MgZnGa (C2/m), (110) surface, 11.1 Å film; SG4 (remark: doubtful); DOS near E_F (about ±0.2 eV) 0.342 states/eV per atom